DFT results

the B20 CoSi(001) / 7 atomic planes of Ta-terminated rock-salt TaN(111) / B20 CoSi(001) junction, listed from the bottom up, matched at 5:12:5 surface cells, strained by up to 2.7%, each crystal's close-packed rows turned from the last one's by 7° then 7° by r²SCAN (remark: an idealized interface) → interlayer separation d (lower CoSi/TaN) 2.36 Å, minimum Si–N separation across the lower CoSi/TaN interface 3.38 Å, minimum Si–Ta separation across the lower CoSi/TaN interface 2.42 Å, minimum Co–N separation across the lower CoSi/TaN interface 3.31 Å, minimum Co–Ta separation across the lower CoSi/TaN interface 2.37 Å
fcc aluminum (111) junction with a 7-atomic-plane Ta-terminated rock-salt TaN(111) liner, bottom-to-top order, 16:13:16 commensurate interface supercell (surface cells per layer), max. strain 0.5%, layer-to-layer twist of close-packed rows 14°, then 14°, top and bottom electrodes aligned by r²SCAN (remark: an idealized interface; a lower structure may exist) → interfacial interlayer distance at the upper TaN/Al interface 2.31 Å, minimum N–Al separation across the TaN/upper Al interface 3.53 Å, minimum Ta–Al separation across the TaN/upper Al interface 2.64 Å
interface between fcc Cu(111) and C40-type TaSi2(0001), lower crystal first, 13:4 ratio of surface cells, max. strain 2.4%, 14° between close-packed directions of adjacent crystals by r²SCAN (remark: an idealized interface) → interface plane spacing, Cu (lower) / TaSi2 (upper) 2.15 Å, nearest-neighbor Cu-Si separation between the lower Cu and the upper TaSi2 2.29 Å, nearest-neighbor Cu-Ta separation between the lower Cu and the upper TaSi2 2.49 Å
bcc Mo(001) / 4 atomic planes of rock-salt TiN(001) / bcc Mo(001) junction, stack given from the bottom up, maximum strain 2.6%, parallel close-packed rows by r²SCAN (remark: an idealized interface) → spacing between the last plane of the lower Mo and the terminal TiN plane 2.00 Å, smallest molybdenum-nitrogen distance between the lower Mo and the TiN 2.05 Å, smallest molybdenum-titanium distance between the lower Mo and the TiN 2.92 Å
Rh/Ti/Rh sandwich with fcc (111) leads and a 7-plane hcp Ti(0001) spacer, stack listed bottom to top, 16:13:16 surface unit cells, maximum strain 1%, twist between close-packed rows of successive crystals 14° then 14°, leads twinned by r²SCAN (remark: an idealized interface) → interplanar spacing across the interface between the lower Rh and the Ti 2.10 Å, minimum Rh-Ti distance between the bottom Rh layer and the Ti layer 2.28 Å
Cu(111)/ZrAl(001) interface (fcc/CrB structure), lower crystal first, 20:6 ratio of surface cells, max. strain 1.1%, 2° between close-packed directions of adjacent crystals by r²SCAN (remark: an idealized interface) → interface plane spacing, Cu (lower) / ZrAl (upper) 2.20 Å, nearest-neighbor Cu-Al separation between the lower Cu and the upper ZrAl 2.39 Å, nearest-neighbor Cu-Zr separation between the lower Cu and the upper ZrAl 2.57 Å
RuAl(110)/TiN(111)/RuAl(110) sandwich with CsCl-type RuAl and 7 atomic planes of N-terminated rock-salt TiN, films in order from the bottom, supercell of 6/10/6 surface cells, strained ≤ 1.6% to match, close-packed rows of each film at 19° then 19° to those of the film below by r²SCAN (remark: an idealized interface) → interface distance d_int between TiN and the top RuAl 1.65 Å, d_min(N-Al) between the TiN and the top RuAl 1.90 Å, d_min(N-Ru) between the TiN and the top RuAl 1.92 Å, d_min(Ti-Al) between the TiN and the top RuAl 2.87 Å, d_min(Ti-Ru) between the TiN and the top RuAl 2.65 Å
bcc Mo(110) / C11b Re2Al(103) junction, bottom-up, matched 6:2 in-plane cells, ≤ 2.8% lattice strain, aligned close-packed directions by r²SCAN (remark: an idealized interface) → interface plane spacing, Mo (lower) / Re2Al (upper) 2.21 Å, nearest-neighbor Mo-Al separation between the lower Mo and the upper Re2Al 2.72 Å, nearest-neighbor Mo-Re separation between the lower Mo and the upper Re2Al 2.64 Å
Cu/Ru/Cu sandwich with fcc (111) leads and a 2-plane hcp Ru(0001) spacer, bottom-to-top order, 13:12:13 commensurate interface supercell (surface cells per layer), max. strain 1.8%, layer-to-layer twist of close-packed rows 16°, then 16°, top and bottom electrodes aligned by r²SCAN (remark: an idealized interface) → interplanar spacing across the interface between the lower Cu and the Ru 2.29 Å, minimum Cu-Ru distance between the bottom Cu layer and the Ru layer 2.47 Å
bcc Mo(110) / FeB-type TiSi(010) junction, lower crystal first, 14:3 ratio of surface cells, max. strain 1.6%, 1° between close-packed directions of adjacent crystals by r²SCAN (remark: an idealized interface; a lower structure may exist) → interface plane spacing, Mo (lower) / TiSi (upper) 2.19 Å, nearest-neighbor Mo-Si separation between the lower Mo and the upper TiSi 2.44 Å, nearest-neighbor Mo-Ti separation between the lower Mo and the upper TiSi 2.54 Å
fcc Cu(111)–fcc Cu(111) contact with a bcc Ta(110) interlayer 2 monolayers thick, stack listed bottom to top, 14:10:14 surface unit cells, maximum strain 2.1%, twist between close-packed rows of successive crystals 9° then 9°, leads twinned by r²SCAN (remark: an idealized interface) → interplanar spacing across the interface between the lower Cu and the Ta 2.32 Å, minimum Cu-Ta distance between the bottom Cu layer and the Ta layer 2.53 Å
bcc Mo(110)/CsCl-type IrAl(110) interface, bottom-up, matched 4:2 in-plane cells, ≤ 2.6% lattice strain, aligned close-packed directions by r²SCAN (remark: an idealized interface) → interface plane spacing, Mo (lower) / IrAl (upper) 2.25 Å, nearest-neighbor Mo-Al separation between the lower Mo and the upper IrAl 2.73 Å, nearest-neighbor Mo-Ir separation between the lower Mo and the upper IrAl 2.73 Å
CsCl-type NiAl(110) / 4 atomic planes of bcc Mo(110) / CsCl-type NiAl(110) junction, films in order from the bottom, supercell of 4/6/4 surface cells, strained ≤ 2.5% to match, close-packed rows of each film at 16° then 16° to those of the film below by r²SCAN (remark: an idealized interface) → interlayer spacing (between the Mo and the upper NiAl) 2.29 Å, min. interfacial d(Mo-Al) (Mo layer to top NiAl) 2.69 Å, min. interfacial d(Mo-Ni) (Mo layer to top NiAl) 2.59 Å
fcc-Rh(111)/rs-TiN(001)/fcc-Rh(111) with a 6-atomic-layer TiN film, stack listed bottom to top, 16:11:16 surface unit cells, maximum strain 1.6%, twist between close-packed rows of successive crystals 4° then 4°, leads twinned by r²SCAN (remark: an idealized interface) → spacing between the last plane of the lower Rh and the terminal TiN plane 2.33 Å, smallest rhodium-nitrogen distance between the lower Rh and the TiN 2.13 Å, smallest rhodium-titanium distance between the lower Rh and the TiN 2.41 Å
the bcc W(110) / one sheet of graphene / fcc Cu(111) junction, listed from the bottom up, matched at 7:9:9 surface cells, strained by up to 2.6%, each crystal's close-packed rows turned from the last one's by 6° then 0°, taking the sheet's zigzag rows by r²SCAN+rVV10 (remark: an idealized interface) → interlayer spacing (between the lower W and the graphene) 2.38 Å, shortest W-C distance (between the lower W and the graphene) 2.24 Å
bcc Mo(110) / 4 atomic planes of W2N (fcc metal with ordered N in half of its octahedral holes)(001) / bcc Mo(110) junction, films in order from the bottom, supercell of 8/3/8 surface cells, strained ≤ 2.6% to match, close-packed rows of each film at 8° then 8° to those of the film below by r²SCAN (remark: an idealized interface; a layer is distorted or partly rebuilt; a lower structure may exist) → interfacial interlayer distance at the upper W2N/Mo interface 2.10 Å, minimum N–Mo separation across the W2N/upper Mo interface 2.10 Å, minimum W–Mo separation across the W2N/upper Mo interface 2.54 Å
bcc Mo(110) / 3 atomic planes of N-terminated rock-salt TiN(111) / bcc W(110) junction, stacking listed from the bottom, 10:9:10 coincidence supercell, up to 1.1% strain, close-packed rows aligned by r²SCAN (remark: an idealized interface) → spacing between the last plane of the lower Mo and the terminal TiN plane 1.25 Å, smallest molybdenum-nitrogen distance between the lower Mo and the TiN 2.06 Å, smallest molybdenum-titanium distance between the lower Mo and the TiN 2.80 Å
hcp-Ru(0001)/rocksalt-HfN(001) (4 atomic layers)/hcp-Ru(0001) junction, films in order from the bottom, supercell of 5/3/5 surface cells, strained ≤ 2.3% to match, close-packed rows of each film at 14° then 14° to those of the film below by r²SCAN (remark: an idealized interface) → spacing between the last plane of the lower Ru and the terminal HfN plane 2.50 Å, smallest ruthenium-nitrogen distance between the lower Ru and the HfN 2.40 Å, smallest ruthenium-hafnium distance between the lower Ru and the HfN 2.56 Å
fcc Rh(111)–fcc Rh(111) contact with a bcc W(110) interlayer 4 monolayers thick, stack listed bottom to top, 6:5:6 surface unit cells, maximum strain 2.6%, twist between close-packed rows of successive crystals 19° then 19°, leads twinned by r²SCAN (remark: an idealized interface) → interlayer spacing at the W/top Rh interface 2.24 Å, closest W–Rh contact distance between the W and the overlying Rh 2.44 Å
C11b MoSi2(110) / 4 atomic planes of rock-salt TiN(001) / C11b MoSi2(110) junction, films in order from the bottom, supercell of 6/12/6 surface cells, strained ≤ 2.5% to match, close-packed rows of each film at 3° then 3° to those of the film below by r²SCAN (remark: an idealized interface) → interlayer separation d (lower MoSi2/TiN) 2.56 Å, minimum Si–N separation across the lower MoSi2/TiN interface 2.64 Å, minimum Si–Ti separation across the lower MoSi2/TiN interface 2.55 Å, minimum Mo–N separation across the lower MoSi2/TiN interface 2.35 Å, minimum Mo–Ti separation across the lower MoSi2/TiN interface 2.78 Å
L12 Al3Sc(111) / 11 atomic planes of N-terminated rock-salt TiN(111) / L12 Al3Sc(111) junction, stack order bottom-up, domain matching of 1:4:1 surface cells, strains within 2.3%, close-packed directions coincident, electrodes aligned by r²SCAN (remark: an idealized interface) → interface distance d_int between TiN and the top Al3Sc 1.14 Å, d_min(N-Al) between the TiN and the top Al3Sc 1.99 Å, d_min(N-Sc) between the TiN and the top Al3Sc 2.16 Å, d_min(Ti-Al) between the TiN and the top Al3Sc 2.95 Å, d_min(Ti-Sc) between the TiN and the top Al3Sc 3.10 Å
CsCl-type IrAl(110) / 4 atomic planes of hcp Ru(0001) / CsCl-type IrAl(110) junction, stacking listed from the bottom, 5:10:5 coincidence supercell, up to 3.2% strain, close-packed rows aligned by r²SCAN (remark: an idealized interface) → interlayer spacing (between the lower IrAl and the Ru) 2.27 Å, d_min(Al–Ru) between the lower IrAl and the Ru layer 2.56 Å, d_min(Ir–Ru) between the lower IrAl and the Ru layer 2.67 Å
hcp Ru(0001) / C2/m CuAl(010) junction, lower crystal first, 11:1 ratio of surface cells, max. strain 2.7%, 5° between close-packed directions of adjacent crystals by r²SCAN (remark: an idealized interface; a lower structure may exist) → interface plane spacing, Ru (lower) / CuAl (upper) 2.14 Å, nearest-neighbor Ru-Al separation between the lower Ru and the upper CuAl 2.54 Å, nearest-neighbor Ru-Cu separation between the lower Ru and the upper CuAl 2.66 Å
the MnP-type NiSi(010) / 7 atomic planes of N-terminated rock-salt TiN(111) / MnP-type NiSi(010) junction, listed from the bottom up, matched at 4:15:4 surface cells, strained by up to 3.7%, each crystal's close-packed rows turned from the last one's by 5° then 5° by r²SCAN (remark: an idealized interface) → interface distance d_int between TiN and the top NiSi 1.59 Å, d_min(N-Si) between the TiN and the top NiSi 1.72 Å, d_min(N-Ni) between the TiN and the top NiSi 1.84 Å, d_min(Ti-Si) between the TiN and the top NiSi 2.79 Å, d_min(Ti-Ni) between the TiN and the top NiSi 2.70 Å
fcc Ir(111)–fcc Ir(111) contact with a bcc Ta(110) interlayer 2 monolayers thick, stack listed bottom to top, 6:5:6 surface unit cells, maximum strain 0.9%, twist between close-packed rows of successive crystals 19° then 19°, leads twinned by r²SCAN (remark: an idealized interface) → interlayer spacing at the Ta/top Ir interface 2.30 Å, closest Ta–Ir contact distance between the Ta and the overlying Ir 2.51 Å
the fcc Cu(111) / 11 atomic planes of Ta-terminated WC-type TaN(0001) / fcc Cu(111) junction, listed from the bottom up, matched at 4:3:4 surface cells, strained by up to 0.4%, each crystal's close-packed rows turned from the last one's by 30° then 30°, the two leads aligned by r²SCAN (remark: an idealized interface) → spacing between the last plane of the lower Cu and the terminal TaN plane 2.30 Å, smallest copper-nitrogen distance between the lower Cu and the TaN 3.83 Å, smallest copper-tantalum distance between the lower Cu and the TaN 2.54 Å
hcp Ru(0001) / Zr-terminated CrB-type ZrSi(010) junction, lower crystal first, 15:7 ratio of surface cells, max. strain 2.1%, 5° between close-packed directions of adjacent crystals by r²SCAN (remark: an idealized interface) → interface plane spacing, Ru (lower) / ZrSi (upper) 2.30 Å, nearest-neighbor Ru-Si separation between the lower Ru and the upper ZrSi 2.45 Å, nearest-neighbor Ru-Zr separation between the lower Ru and the upper ZrSi 2.49 Å
Ta-terminated rock-salt TaN(111) barrier layer of 3 atomic planes between bcc Mo(110) leads, films in order from the bottom, supercell of 6/5/6 surface cells, strained ≤ 0.9% to match, close-packed rows of each film at 19° then 19° to those of the film below by r²SCAN (remark: an idealized interface) → spacing between the last plane of the lower Mo and the terminal TaN plane 2.40 Å, smallest molybdenum-nitrogen distance between the lower Mo and the TaN 3.74 Å, smallest molybdenum-tantalum distance between the lower Mo and the TaN 2.59 Å
IrAl(110)/TaN(111)/IrAl(110) sandwich with CsCl-type IrAl and 7 atomic planes of Ta-terminated rock-salt TaN, films in order from the bottom, supercell of 8/12/8 surface cells, strained ≤ 3.2% to match, close-packed rows of each film at 7° then 7° to those of the film below by r²SCAN (remark: an idealized interface; a layer is distorted or partly rebuilt) → interlayer separation d (lower IrAl/TaN) 2.36 Å, minimum Al–N separation across the lower IrAl/TaN interface 3.61 Å, minimum Al–Ta separation across the lower IrAl/TaN interface 2.59 Å, minimum Ir–N separation across the lower IrAl/TaN interface 3.67 Å, minimum Ir–Ta separation across the lower IrAl/TaN interface 2.64 Å
hcp Ru(0001) / B20 PdAl(001) junction, lower crystal first, 15:4 ratio of surface cells, max. strain 1%, 7° between close-packed directions of adjacent crystals by r²SCAN (remark: an idealized interface) → interface plane spacing, Ru (lower) / PdAl (upper) 2.40 Å, nearest-neighbor Ru-Al separation between the lower Ru and the upper PdAl 2.40 Å, nearest-neighbor Ru-Pd separation between the lower Ru and the upper PdAl 2.55 Å
the bcc Mo(110) / C2/m CuAl(010) junction, listed from the bottom up, matched at 19:2 surface cells, strained by up to 0.6%, each crystal's close-packed rows turned from the last one's by 2° by r²SCAN (remark: an idealized interface) → interface plane spacing, Mo (lower) / CuAl (upper) 2.26 Å, nearest-neighbor Mo-Al separation between the lower Mo and the upper CuAl 2.62 Å, nearest-neighbor Mo-Cu separation between the lower Mo and the upper CuAl 2.61 Å
CsCl-type NiAl(110) / one sheet of graphene / CsCl-type NiAl(110) junction, listed from the bottom up, matched at 8:18:8 surface cells, strained by up to 1.4%, close-packed rows parallel, taking the sheet's zigzag rows by r²SCAN+rVV10 (remark: an idealized interface; a lower structure may exist) → interlayer spacing (between the lower NiAl and the graphene) 3.63 Å, shortest Al-C distance (between the lower NiAl and the graphene) 3.49 Å, shortest Ni-C distance (between the lower NiAl and the graphene) 3.66 Å